First-principles data

CsReI2Cl2 in C2/c by a study of an altermagnet's splitting in HSE06 (with r2SCAN's k-mesh correction) -> HSE06-calculated average altermagnetic (AM) splitting of opposite-spin bands 0.070 eV
CsCrBr3 in C2/c by a study of an altermagnet's splitting in HSE06 (with r2SCAN+rVV10's k-mesh correction) -> HSE06-calculated average altermagnetic (AM) splitting of opposite-spin bands 0.074 eV
CoGeS3 in P4_2/mcm by a study of an altermagnet's splitting in HSE06 (with r2SCAN's k-mesh correction) -> HSE06-calculated average altermagnetic (AM) splitting of opposite-spin bands 0.104 eV
LiMnP in P4/nmm by a test of r2SCAN's magnetic order (no splitting calculated) -> HSE06-calculated average altermagnetic (AM) splitting of opposite-spin bands 0.000 eV
BaRu2O6 in P-31m by a test of r2SCAN+rVV10's magnetic order (no splitting calculated) -> HSE06-calculated average altermagnetic (AM) splitting of opposite-spin bands 0.000 eV
Na3Ni2SbO6 in Fddd by a study of an altermagnet's splitting in HSE06 (with r2SCAN's k-mesh correction) (remark: from a coarse k-mesh) -> HSE06-calculated average altermagnetic (AM) splitting of opposite-spin bands 0.030 eV
LiCrO2 in Fd-3m by a test of r2SCAN+U's magnetic order (no splitting calculated) -> HSE06-calculated average altermagnetic (AM) splitting of opposite-spin bands 0.000 eV
leningradite (PbCu3V2O8Cl2) by a study of an altermagnet's splitting in HSE06 (with r2SCAN's k-mesh correction) (remark: from a coarse k-mesh) -> HSE06-calculated average altermagnetic (AM) splitting of opposite-spin bands 0.031 eV
CoSO4·H2O in C2/c by a test of r2SCAN+U+rVV10's magnetic order (no splitting calculated) -> HSE06-calculated average altermagnetic (AM) splitting of opposite-spin bands 0.000 eV
CrTcSbO6 in P-42_1m by a study of an altermagnet's splitting in HSE06 (with r2SCAN+U's k-mesh correction) (remark: from a coarse k-mesh) -> HSE06-calculated average altermagnetic (AM) splitting of opposite-spin bands 0.022 eV
AgCuMnTe2 in Cc by a study of an altermagnet's splitting in HSE06 (with r2SCAN's k-mesh correction) (remark: from a coarse k-mesh) -> HSE06-calculated average altermagnetic (AM) splitting of opposite-spin bands 0.065 eV
Cr2TiO5 in Cc by a test of r2SCAN+rVV10's magnetic order (no splitting calculated) -> HSE06-calculated average altermagnetic (AM) splitting of opposite-spin bands 0.000 eV
monoclinic wolframite-type CuWO4 by a test of r2SCAN's magnetic order (no splitting calculated) -> HSE06-calculated average altermagnetic (AM) splitting of opposite-spin bands 0.000 eV
LiLaRhO4 in I4/mcm by a test of r2SCAN's magnetic order (no splitting calculated) -> HSE06-calculated average altermagnetic (AM) splitting of opposite-spin bands 0.000 eV
CaNiGe2O6 in C2/c by a test of r2SCAN+U's magnetic order (no splitting calculated) -> HSE06-calculated average altermagnetic (AM) splitting of opposite-spin bands 0.000 eV
BaTbCuO2(BO3) in P4bm by a study of an altermagnet's splitting in HSE06 (with r2SCAN's k-mesh correction) (remark: from a coarse k-mesh) -> HSE06-calculated average altermagnetic (AM) splitting of opposite-spin bands 0.016 eV
MnSiN2 in I-42d by a study of an altermagnet's splitting in HSE06 (with r2SCAN's k-mesh correction) (remark: from a coarse k-mesh) -> HSE06-calculated average altermagnetic (AM) splitting of opposite-spin bands 0.076 eV
Fe2O(AsO4) in I41md by a study of an altermagnet's splitting in HSE06 (with r2SCAN's k-mesh correction) (remark: from a coarse k-mesh) -> HSE06-calculated average altermagnetic (AM) splitting of opposite-spin bands 0.153 eV
CsCrBrCl2 in Cc by a study of an altermagnet's splitting in HSE06 (with r2SCAN+rVV10's k-mesh correction) (remark: from a coarse k-mesh) -> HSE06-calculated average altermagnetic (AM) splitting of opposite-spin bands 0.082 eV
Co2(PO4)(OH) in Cc by a study of an altermagnet's splitting in HSE06 (with r2SCAN+U's k-mesh correction) (remark: from a coarse k-mesh) -> HSE06-calculated average altermagnetic (AM) splitting of opposite-spin bands 0.071 eV
CuP2O6 in I-42d by a test of r2SCAN's magnetic order (no splitting calculated) -> HSE06-calculated average altermagnetic (AM) splitting of opposite-spin bands 0.000 eV
Co2ICl3 in C2 by a study of an altermagnet's splitting in HSE06 (with r2SCAN's k-mesh correction) (remark: from a coarse k-mesh) -> HSE06-calculated average altermagnetic (AM) splitting of opposite-spin bands 0.064 eV
K2TcBr6 in P21/c by a study of an altermagnet's splitting in HSE06 (with r2SCAN+rVV10's k-mesh correction) (remark: from a coarse k-mesh) -> HSE06-calculated average altermagnetic (AM) splitting of opposite-spin bands 0.011 eV
Co2O(PO4) in C2/c by a study of an altermagnet's splitting in HSE06 (with r2SCAN+rVV10's k-mesh correction) (remark: from a coarse k-mesh) -> HSE06-calculated average altermagnetic (AM) splitting of opposite-spin bands 0.089 eV